Computed values

Q: What does DFT (r2SCAN) give for a neutral Cu monovacancy (VCu) in triclinic Al3CuY3 [P-1] (supercell of 28 atoms)?
A: The average outward displacement of the defect's nearest neighbors is 0.107 Å and the maximum host-atom displacement is 0.215 Å.

Task: estimate the EAM (force field) result for the (0 0 1) facet of monoclinic NiPt3Ta [C2/c] (thickness t = 6.7 Å).
Answer: surface energy γ 2.01 J/m2

Q: What does AM05 give for monoclinic Au2CuPd2 [C2/m] (remark: doubtful: it includes the strain energy of another functional's geometry)?
A: The formation energy per atom is -0.09 eV atom⁻¹.

Task: estimate the vdW-DF2 result for a neutral C vacancy (site 2 of 3) in Ti6Cr2C3N5 [P1] (32-atom cell).
Answer: average DOS within approximately ±0.4 eV of the Fermi level 0.412 states/eV per atom, degree of spin polarisation around E_F -7.31 %, net magnetic moment of the simulation cell (spin only) 7.147 μB and largest local spin magnetic moment μ_spin 2.052 μB

Task: estimate the DFT (r2SCAN) result for a neutral Au monovacancy (VAu) (10-fold site) in rhombohedral Al2Au4CaSc [R-3m] (supercell of 32 atoms).
Answer: average outward displacement of the defect's nearest neighbors -0.049 Å and maximum host-atom displacement 0.257 Å

Task: estimate the DFT (LDA) result for a nanosheet of rhombohedral S6Sn2Ti [R-3] (number of layers: 1).
Answer: cleaving energy 0.20 J/m2

Q: What does DFT (LDA) give for 4Hb-tantalum diselenide?
A: The average DOS within approximately ±0.4 eV of the Fermi level is 0.531 states/eV per atom.

Task: estimate the r2SCAN+SOC result for Zr2PdZn2 [P4/mbm].
Answer: average DOS within approximately ±0.4 eV of the Fermi level 0.714 states/eV per atom